Computed values

GeCl4/Co(0001), clean surface, coverage 1.19 per nm², reacted: split into Ge (on Co) and 4 × Cl (on Co), 4 Ge-Cl bonds opened / r2SCAN+rVV10 / shortest adsorbate–surface Ge–Co distance: 2.30 angstrom / shortest adsorbate–surface Cl–Co distance: 2.30 angstrom